Computed values

ZrNb3B4 (space group Pmm2) / r2SCAN / heat of formation -0.82 eV atom⁻¹
Ba2ZnGaN (space group P21/m) / r2SCAN+rVV10 / elastic constant C44 24.7 GPa / elastic constant C55 10.4 GPa / elastic constant C66 16.8 GPa / elastic constant C15 3.2 GPa / elastic constant C25 -1.7 GPa / elastic constant C35 3.8 GPa
CsCl-type SrO / r2SCAN / m*_DOS (electrons) 1.1 mₑ / effective density of states in the conduction band at room temperature 3e+19 cm^-3 / CB1–CB2 separation 0.00 eV / effective mass of a hole (m*_h) 0.97 mₑ / m_dh* 3.0 mₑ / N_V (300 K) 1.3e+20 cm^-3
Co2HfNb4Se12 (space group C2/m) / r2SCAN+rVV10 / cobalt site moment 0.03 μ_B / hafnium site moment 0.06 μ_B
RhGa5 (space group I4/mcm) / r2SCAN / elastic constant C11 138 GPa / elastic constant C12 45.1 GPa / elastic constant C13 80.6 GPa / elastic constant C33 232 GPa / elastic constant C44 18.5 GPa / elastic constant C66 41.6 GPa
La3AuGe3 (space group Imm2) / r2SCAN / D(E_F) 0.40 per eV per atom
Ac2Te2S (space group Cmc2_1) / r2SCAN+rVV10 / hole effective mass along the c axis 1.0 mₑ / hole effective mass along a 1.3 mₑ / hole effective mass along the b axis 7.6 mₑ
C13H15FN2O2 (space group C2/c) / r2SCAN+rVV10 / electron effective mass m_e* along the c direction 1.8 mₑ
NaMnVS3 (space group P-1) / r2SCAN / calculated smallest valence-to-conduction band separation at the same k-point 0.07 eV
SrCa2VF8 (space group P2/m) / r2SCAN+U / occupation n_3d per V atom 3.3 / occupied V 3d band center relative to the valence band maximum -1.03 eV / occupation n_2p per F atom 5.8 / occupied F 2p band center relative to the valence band maximum -6.20 eV
Ag3BiSe3 (space group R3c) / r2SCAN+rVV10 / heat of formation -0.20 eV atom⁻¹
BiO2 (space group C2/c) / r2SCAN / K/μ 1.73 / speed of longitudinal sound waves 3.87 km/s / v_t 2.22 km/s / Debye velocity 2.46 km/s / T_Debye 302 K / κ_ph,min 0.78 W/(m K)
C18H4F4N4S4 (space group P-1) / r2SCAN+rVV10 / heat of formation -0.11 eV atom⁻¹
LaAg2Sn (space group P6_3/mmc) / r2SCAN / electric field gradient V_zz at La 2.54 ×10²¹ V/m² / electric field gradient asymmetry η at the lanthanum nucleus 0.00 / magnitude of C_Q(La) 12.7 MHz / frequency of the uppermost La NQR line 2.72 MHz / electric field gradient V_zz at Ag 0.28 ×10²¹ V/m² / electric field gradient asymmetry η at the silver nucleus 0.00
Zr2Rh5In (space group Pbam) / r2SCAN / imaginary part of the interband dielectric function at 0.5 eV 56 / imaginary part of the interband dielectric function at 0.75 eV 34 / imaginary part of the interband dielectric function at 1 eV 25 / imaginary part of the interband dielectric function at 1.25 eV 18 / imaginary part of the interband dielectric function at 1.5 eV 21 / imaginary part of the interband dielectric function at 2 eV 29
ordered Cs1.5Rb0.5AuAs (space group Pm) / r2SCAN+rVV10 shifted to the HSE06 gap / zero-frequency electronic refractive index 2.63 / high-frequency relative permittivity 6.92 / refractive index at 589 nm 3.33 / long-wavelength Δn 0.457 / birefringence (λ = 589 nm) 1.165 / E_onset (direct absorption, α = 1/μm) 1.62 eV